alpha-quartz SiO2 [P3221]
functional: LDA
remark: doubtful: it includes the strain energy of another functional's geometry
energy per atom referenced to the P41212 structure: -25.87 meV atom⁻¹